{"compound": "Mg and Si co-doped wurtzite Al0.75Sc0.25N (4.17% and 4.17% of cation sites, respectively)", "system": "stress-free, one quasi-random Al32Sc12Si2Mg2N48 cell", "method": "r2SCAN+rVV10", "density [g/cc]": 3.355, "effective polar optical phonon frequency in the plane normal to c [cm-1]": 622, "effective polar phonon frequency (∥ c) [cm-1]": 512}
{"compound": "ferroelectric orthorhombic (Pca2_1) Hf0.5Zr0.5O2 with 1.56% uncompensated oxygen vacancies (per O site)", "system": "(111) film at -2% biaxial strain, one quasi-random Hf16Zr16O63 cell", "method": "r2SCAN+rVV10", "density [g/cc]": 8.456, "effective polar phonon frequency [cm-1]": 325}
{"compound": "wurtzite Al0.67Sc0.33N doped with 2.08% Lu on the cation sites", "system": "stress-free, one quasi-random Al31Sc16LuN48 cell", "method": "r2SCAN+rVV10", "density [g/cc]": 3.581, "effective polar optical phonon frequency in the plane normal to c [cm-1]": 610, "effective polar phonon frequency (∥ c) [cm-1]": 490}
{"compound": "Zn and Ti co-doped wurtzite GaN (16.7% and 16.7% of cation sites, respectively)", "system": "(0001) film at -2% biaxial strain, one quasi-random Ga32Zn8Ti8N48 cell", "method": "r2SCAN+rVV10", "density [g/cc]": 5.855, "effective polar optical phonon frequency in the plane normal to c [cm-1]": 557, "effective polar phonon frequency (∥ c) [cm-1]": 522}
{"compound": "cubic aluminum", "space_group": "Fm-3m", "system": "randomly distributed P_Al substitutional defects, 5.8 per 100 lattice sites", "method": "DFT-PBEsol", "density [g/cc]": 2.80, "ΔV/V_0 vs. the defect-free crystal with equal site count (uncertainty ≥ 0.5 percentage points) [%]": -0.5}
{"compound": "polar Pca2₁ orthorhombic HfO2", "system": "(111) film at -2% biaxial strain", "method": "r2SCAN+rVV10", "density [g/cc]": 10.815, "effective polar phonon frequency [cm-1]": 326}
{"compound": "t-phase ZrO2 (P42/nmc) with 12.5% Gd (cation-site basis) and 3.12% compensating O vacancies (O-site basis)", "system": "clamped to the polar phase's (001) plane at -2% biaxial strain, in its own lowest orientation, one quasi-random Zr28Gd4O62 cell", "method": "r2SCAN+rVV10", "density [g/cc]": 6.419, "effective polar phonon frequency [cm-1]": 246}
{"compound": "tetragonal (P42/nmc) ZrO2 with Ag on 6.25% of the cation sites and compensating vacancies on 4.69% of the O sites", "system": "stress-free, one quasi-random Zr30Ag2O61 cell", "method": "r2SCAN+rVV10", "density [g/cc]": 6.058, "effective polar phonon frequency [cm-1]": 191}
{"compound": "vacancy-compensated Al-doped Pca2₁ Hf0.5Zr0.5O2, Al on 6.25% of cation sites and vacancies on 1.56% of O sites", "system": "(111) film at -2% biaxial strain, one quasi-random Hf15Zr15Al2O63 cell", "method": "r2SCAN+rVV10", "remark": "the polar phase is strongly distorted", "density [g/cc]": 8.034, "effective polar phonon frequency [cm-1]": 252}
{"compound": "Mg and Ti co-doped wurtzite GaN (16.7% and 16.7% of cation sites, respectively)", "system": "(0001) film at 0% biaxial strain, one quasi-random Ga32Mg8Ti8N48 cell", "method": "r2SCAN+rVV10", "density [g/cc]": 5.153, "effective polar optical phonon frequency in the plane normal to c [cm-1]": 544, "effective polar phonon frequency (∥ c) [cm-1]": 502}
{"compound": "cubic copper", "space_group": "Fm-3m", "system": "randomly distributed P_Cu substitutional defects, 2.9 per 100 lattice sites", "method": "DFT-PBEsol", "density [g/cc]": 9.17, "ΔV/V_0 vs. the defect-free crystal with equal site count (uncertainty ≥ 0.5 percentage points) [%]": 0.6}
{"compound": "solid Ti(C5Me5)2(OtBu)", "system": "molecular crystal, space group P21/c, 4 formula units per primitive cell", "method": "rev-vdW-DF2", "density [g/cc]": 1.177, "unique-axis length [Å]": 10.822}
{"compound": "solid Ru(C12H17O)(C5Me5) (C12H17O has SMILES C=C(C)C=C1C=C([O-])CC(C)(C)C1)", "system": "molecular crystal, space group P21/c, 4 formula units per primitive cell", "method": "rev-vdW-DF2", "density [g/cc]": 1.398, "unique-axis length [Å]": 13.392}
{"compound": "monoclinic (P21/c) Hf0.5Zr0.5O2 with Si on 6.25% of the cation sites", "system": "clamped to the polar phase's (001) plane at 0% biaxial strain, in its own lowest orientation, one quasi-random Hf15Zr15Si2O64 cell", "method": "r2SCAN+rVV10", "remark": "the monoclinic phase is strongly distorted", "density [g/cc]": 7.843, "effective polar phonon frequency [cm-1]": 352}
{"compound": "vacancy-compensated Ca-doped Pca2₁ ZrO2, Ca on 3.12% of cation sites and vacancies on 1.56% of O sites", "system": "(001) film at 0% biaxial strain, one quasi-random Zr31CaO63 cell", "method": "r2SCAN+rVV10", "density [g/cc]": 5.904, "effective polar phonon frequency [cm-1]": 302}
{"compound": "Hf0.5Zr0.5O2, tetragonal, S.G. P42/nmc, 25% of cation sites occupied by Ce", "system": "stress-free, one quasi-random Hf12Zr12Ce8O64 cell", "method": "r2SCAN+rVV10", "remark": "the tetragonal cell is distorted, and is tetragonal only on average", "density [g/cc]": 7.953, "effective polar phonon frequency [cm-1]": 195}
{"compound": "tetragonal zirconium trialuminide", "space_group": "I4/mmm", "system": "Zr lattice sites left vacant at random, D023 structure, 2.9 per 100 lattice sites, or 12% of the Zr sites", "method": "DFT-PBEsol", "density [g/cc]": 3.97, "ΔV/V_0 vs. the defect-free crystal with equal site count (uncertainty ≥ 0.5 percentage points) [%]": -1.0}
{"compound": "t-phase HfO2 (P42/nmc) with 12.5% Gd (cation-site basis) and 3.12% compensating O vacancies (O-site basis)", "system": "stress-free, one quasi-random Hf28Gd4O62 cell", "method": "r2SCAN+rVV10", "remark": "the tetragonal cell is distorted, and is tetragonal only on average", "density [g/cc]": 10.217}
{"compound": "solid Hf(C7H13N2)2(NMe2)2 (C7H13N2 has SMILES CN=C(C)C=C(C)[N-]C)", "system": "molecular crystal, space group P21/c, 4 formula units per primitive cell, hypothetical packing copied from the Zr analogue", "method": "rev-vdW-DF2", "density [g/cc]": 1.623, "unique-axis length [Å]": 13.149}
{"compound": "P21/c Hf0.5Zr0.5O2", "system": "clamped to the polar phase's (101) plane at -3% biaxial strain, in its own lowest orientation, one quasi-random Hf16Zr16O64 cell", "method": "r2SCAN+rVV10", "remark": "the monoclinic phase is strongly distorted", "density [g/cc]": 8.011, "effective polar phonon frequency [cm-1]": 297}
{"compound": "Mg and V co-doped wurtzite AlN (33.3% and 16.7% of cation sites, respectively)", "system": "stress-free, one quasi-random Al24Mg16V8N48 cell", "method": "r2SCAN+rVV10", "density [g/cc]": 3.268, "effective polar optical phonon frequency in the plane normal to c [cm-1]": 573, "effective polar phonon frequency (∥ c) [cm-1]": 506}
{"compound": "polar Pca2₁ HfO2 with cation-site fractions of 6.25% La and 6.25% Ta", "system": "(001) film at -2% biaxial strain, one quasi-random Hf28La2Ta2O64 cell", "method": "r2SCAN+rVV10", "density [g/cc]": 10.513, "effective polar phonon frequency [cm-1]": 313}
{"compound": "solid Ir(nbd)(C5H5)", "system": "molecular crystal, space group C2/c, 8 formula units per primitive cell, hypothetical packing copied from the Co analogue, an ordered model of a disordered crystal", "method": "rev-vdW-DF2", "density [g/cc]": 2.517, "unique-axis length [Å]": 5.756}
{"compound": "Y/Nb co-doped tetragonal ZrO2 (P42/nmc) with 6.25% Y and 6.25% Nb on the cation sites", "system": "stress-free, one quasi-random Zr28Y2Nb2O64 cell", "method": "r2SCAN+rVV10", "density [g/cc]": 6.058, "effective polar phonon frequency [cm-1]": 221}